{"formula": "elpasolite Cs2KAlF6", "sg": "Fm-3m", "xc": "r²SCAN", "static εr": 6}